Simulation summary

Compound & Space group & System & measured & Method & Remark & Result \\
\hline
tetragonal CoSe & - & - & CoSe (P63/mmc): cohesive energy = 721 kJ/mol (heats of formation); CoSe (phase not stated): density = 7.65 g/cm³ (hexagonal) & r²SCAN & - & mass per unit volume 5.92 g/cm3; E$_{compound}$ − E$_{competing}$ phases 94 meV atom⁻¹; cohesive energy 3.84 eV/atom; electronic density of states at the Fermi level N(E$_{F}$) 0.78 per eV per atom \\
Si$_{53}$Se & F-43m & - & - & r²SCAN & - & E$_{form}$ 0.03 eV/atom \\
AlPtSr & P4/nmm & - & - & r²SCAN+rVV10 & - & mass per unit volume 7.42 g/cm3; cohesive energy 4.85 eV/atom; electronic density of states at the Fermi level N(E$_{F}$) 0.59 per eV per atom \\
γ-MgH2 & Pbcn & - & - & HSE & - & calculated band-gap energy 4.73 eV \\
CdLaCsS$_{3}$ & Cmcm & neutral missing Cd atom, Cd-rich & - & r²SCAN+rVV10 & - & defect formation energy 2.91 eV \\
Y-doped Au Σ5(210) grain boundary & - & - & - & GGA-PBE & - & excess energy per unit grain boundary area 0.007 J/m²; W$_{sep}$ 1.57 J/m²; energy of segregation -0.909 eV per solute; E$_{seg}$ of the least bound solute -0.909 eV \\
Nb2CH2 & P-3m1 & - & - & r²SCAN & - & mean atomic volume 9.3 A^3/atom \\
W$_{2}$HfO$_{8}$ & P-3m1 & - & - & r²SCAN & - & electron density-of-states effective mass 1.83 m_e; effective electron mass m$_{n}$* in the direction of lowest mass 0.71 m_e; effective electron mass m$_{n}$* in the direction of largest mass 3.83 m_e; interband spacing to the next-higher band at the electron band edge 0.00 eV; valence-band DOS effective mass 14.52 m_e; effective hole mass m$_{h}$* along the direction of smallest mass 4.13 m_e \\
LaOsSi & P4/nmm & (001) surface & - & RPBE & - & E$_{ad}$ of O using RPBE -1.62 eV \\
Cu$_{4}$Dy$_{3}$Ge$_{4}$ & Immm & (011) facet & - & r²SCAN & - & workfunction 3.78 eV \\
Cd$_{2}$Pt$_{3}$Ge & R-3m & - & - & r²SCAN & - & magnetic moment per atom 0.00 μB per atom \\
Na$_{5}$C$_{2}$H$_{3}$Cl$_{5}$ & P2/m & - & - & r²SCAN & - & r2SCAN electronic dielectric constant 2.42 \\
Al$_{8}$SrBa$_{3}$ & P4/mmm & - & - & r²SCAN & - & E$_{form}$ -0.23 eV/atom \\
Ni$_{3}$MgB & Pm-3m & - & - & r²SCAN & - & highest magnetic moment on any atom 0.17 μB; μ_0M_s 0.11 T; abs((N_↑ − N_↓)/(N_↑ + N_↓)) at E$_{F}$ 5 %; energy by which FM order is favored over the best competing order 2.4 meV per magnetic atom \\
TiZrGe & I4/mmm & - & - & r²SCAN+rVV10 & - & highest magnetic moment on any atom 0.75 μB; μ_0M_s 0.00 T; abs((N_↑ − N_↓)/(N_↑ + N_↓)) at E$_{F}$ 0.0 %; energy by which FM order is favored over the best competing order -10 meV per magnetic atom \\
W$_{2}$SCl$_{2}$ & Cmcm & - & - & r²SCAN+rVV10 & - & mass per unit volume 7.29 g/cm3; E$_{compound}$ − E$_{competing}$ phases 73 meV atom⁻¹; cohesive energy 5.27 eV/atom \\
AlGaS$_{3}$ & C2/m & - & - & HSE06+D3 & - & calculated smallest valence-to-conduction band separation at the same k-point 2.84 eV; mass per unit volume 3.51 g/cm3; E$_{compound}$ − E$_{competing}$ phases 17 meV atom⁻¹ \\
BeZnPoTe & Pmn21 & - & - & HSE & - & calculated smallest valence-to-conduction band separation at the same k-point 1.95 eV \\
InNaF$_{4}$ & I4$_{1}$/amd & - & - & HSE & - & calculated smallest valence-to-conduction band separation at the same k-point 5.96 eV \\
fourfold-coordinated vacancy adjacent to one La dopant in polar HfO$_{2}$ at Δμ(O) = −2 eV & - & - & - & our DFT code (r²SCAN, Freysoldt) & - & trap depth E$_{t}$ for the first electron 1.88 eV; relaxation energy (1st e⁻) 1.09 eV; E$_{binding}$ 1.36 eV \\
hole polaron in corundum In$_{2}$O$_{3}$ strained by +2% and −1% & - & - & - & our DFT code (PBEsol+U) & - & polaron binding energy 1.07 eV; activation barrier for site-to-site hopping 0.452 eV; optical ionisation energy 2.44 eV \\
Pt on ZnS-capped GaP(110) (cap thickness: 2 atomic layers) & - & - & - & GGA-PBEsol & - & W$_{sep}$ 1.17 J/m² \\
trigonal As$_2$Be$_2$Eu & No. 164 & - & - & r²SCAN+rVV10 & - & highest magnetic moment on any atom 6.79 μB; μ_0M_s 0.90 T; abs((N_↑ − N_↓)/(N_↑ + N_↓)) at E$_{F}$ 100 %; energy by which FM order is favored over the best competing order 7 meV per magnetic atom \\
CH$_{3}$NH$_{2}$ molecule on a single Si dimer of the silicon (100) surface strained by +1.5% & - & - & - & CCSD(T) embedded in MP2 & - & binding energy of the intact adsorbate 1.41 eV; barrier height for hydrogen transfer 0.757 eV; dissociative binding energy 2.59 eV; energy released on dissociation 1.18 eV \\
AlZn$_{2}$CsS$_{4}$ & Ima2 & (100) facet, another cut & - & r²SCAN+rVV10 & may be polar & surface energy γ 0.64 J/m² \\
rocksalt ScC & Fm-3m & - & - & GGA-PBE & - & E$_{form}$ -0.15 eV/atom \\
Li$_{19}$Na$_{9}$Si$_{7}$O$_{28}$ & P1 & - & - & r²SCAN & - & mean atomic volume 10.4 A^3/atom \\
Bi$_{2}$PdLa & P4/nmm & - & - & r²SCAN & - & mass per unit volume 10.00 g/cm3; E$_{compound}$ − E$_{competing}$ phases 23 meV atom⁻¹; cohesive energy 3.95 eV/atom; electronic density of states at the Fermi level N(E$_{F}$) 0.62 per eV per atom \\
LiCl·H$_{2}$O & Imma & - & LiCl(H2O) (tetragonal): formation enthalpy = -712.3 kJ/mol, or -1.476 eV/atom (298 K) & r²SCAN & - & E$_{form}$ -1.47 eV/atom \\
Na$_{3}$Sc$_{2}$P$_{3}$O$_{12}$ & R32 & - & - & r²SCAN & - & E$_{form}$ -2.82 eV/atom \\
CuAlS$_{2}$:Zn ([Zn] = 10^17.2 cm⁻³, growth temperature 600 °C, anion share 0.4, Cu share 0.8) & - & - & - & VASP (PBEsol) & - & log₁₀ of the concentration of compensating charges in cm⁻³ 14.25; supersaturation expressed as a chemical potential difference -0.730 eV \\
Pt3O4 & Pm-3n & (110) surface & - & r²SCAN+rVV10 & - & surface energy γ 1.83 J/m² \\